Simulation summary

compound  symmetry  system  theory  remark  result  lab value
trigonal ReCl6  P-31m  -2% biaxial strain in the (0001) plane  rev-vdW-DF2  -  N(E) within ~0.2 eV of EF 0.661 states/eV per atom; spin polarisation of the electronic states near the Fermi level 49.20 %; highest spin moment of any atom 0.729 Bohr magnetons; strain-induced change in total energy 3.779 meV/atom; average in-plane normal stress (+ tensile, − compressive) -1.039 GPa  -
hexagonal HfWSi  P-62m  -  HSE  -  N(E) within ~0.2 eV of EF 0.644 states/eV per atom  -
tetragonal FeNiGa2  P4/mmm  -  v2-sregTM  -  N(E) within ~0.2 eV of EF 0.460 states/eV per atom; average vF 3.428 10⁵ m/s  -
hexagonal NiZn2Al  P6_3/mmc  on the lattice of PtZn2Al  WC  -  N(E) within ~0.2 eV of EF 0.278 states/eV per atom  -
half-Heusler MgPtSn  -  -  SCAN+rVV10  -  N(E) within ~0.2 eV of EF 0.406 states/eV per atom; average vF 10.03 10⁵ m/s  -
Y2WMoSi2C  Cm  +1% uniaxial strain along [001]  SOGGA11  -  N(E) within ~0.2 eV of EF 0.280 states/eV per atom; strain-induced change in total energy 0.768 meV/atom; σ (uniaxial, tension positive) 1.536 GPa  -
tetragonal CuGaSb  I4mm  -  HSE06+D3(BJ)  -  N(E) within ~0.2 eV of EF 0.328 states/eV per atom; average vF 10.47 10⁵ m/s  -
cubic InS  Fm-3m  at 1.5 GPa  HSE12s  -  N(E) within ~0.2 eV of EF 0.422 states/eV per atom; average vF 8.839 10⁵ m/s  -
rhombohedral Li2BaCd2Ge2  R-3m  -2% uniaxial strain along [1-100]  GGA-PBEsol  -  N(E) within ~0.2 eV of EF 0.275 states/eV per atom; strain-induced change in total energy 2.369 meV/atom; σ (uniaxial, tension positive) -1.708 GPa  -
orthorhombic MgRh4Al3  Cmmm  -  MS-PBEl  -  N(E) within ~0.2 eV of EF 0.171 states/eV per atom  -
orthorhombic Ti3ZrNb2GeSi2  Amm2  -  r²SCAN  -  N(E) within ~0.2 eV of EF 0.366 states/eV per atom  -
rhombohedral Y4Ni2ZnGa  R-3m  -  r²SCAN+rVV10  -  N(E) within ~0.2 eV of EF 0.615 states/eV per atom  -
tetragonal TiRh  -  -  GGA-PBEsol  -  N(E) within ~0.2 eV of EF 1.217 states/eV per atom; average vF 3.664 10⁵ m/s  -
Y5Cu4Ga  P4/mmm  at 4 GPa  rMGGAC  -  N(E) within ~0.2 eV of EF 0.551 states/eV per atom  -
rhombohedral Cr2HfVN4  R3m  -  r²SCAN-L  doubtful  N(E) within ~0.2 eV of EF 0.443 states/eV per atom; spin polarisation of the electronic states near the Fermi level -38.59 %; highest spin moment of any atom 2.496 Bohr magnetons  -
tetragonal Co3Ni2  P4/mmm  -  vdW-DF-cx  -  N(E) within ~0.2 eV of EF 1.135 states/eV per atom; spin polarisation of the electronic states near the Fermi level -73.29 %; highest spin moment of any atom 1.662 Bohr magnetons  -
tetragonal TiPd2  I4/mmm  at 20 GPa  SCAN  -  N(E) within ~0.2 eV of EF 0.591 states/eV per atom; average vF 3.659 10⁵ m/s  -
Bi3S4  R-3m  -1.6% biaxial strain in the (0001) plane  vdW-DF-cx  -  N(E) within ~0.2 eV of EF 0.338 states/eV per atom  -
B4N2PAs  Pmm2  -  vdW-DF-cx  -  N(E) within ~0.2 eV of EF 0.020 states/eV per atom  -
In2AlSbAs2  P-3m1  -  BEEF-vdW  -  N(E) within ~0.2 eV of EF 0.502 states/eV per atom  -
tetragonal Ta3TiCr2Pt2  I4mm  -  HSE  -  N(E) within ~0.2 eV of EF 0.564 states/eV per atom  -
L12 Fe3Ga  -  +2% uniaxial strain along [110]  GGA-PBEsol  -  N(E) within ~0.2 eV of EF 0.464 states/eV per atom; average vF 2.887 10⁵ m/s; spin polarisation of the electronic states near the Fermi level -27.97 %; highest spin moment of any atom 2.411 Bohr magnetons; strain-induced change in total energy 1.618 meV/atom; σ (uniaxial, tension positive) 2.235 GPa  unstrained Fe3Ga (Fm-3m): ordered moment = 2.18 μB (for Fe, 298 K, site D)
tetragonal TlAu2Sb  P4/mmm  -  LDA  -  N(E) within ~0.2 eV of EF 0.420 states/eV per atom; average vF 10.12 10⁵ m/s  -
monoclinic Hf3Ta2Co2  C2/m  at 8 GPa  AM05  -  N(E) within ~0.2 eV of EF 0.780 states/eV per atom  -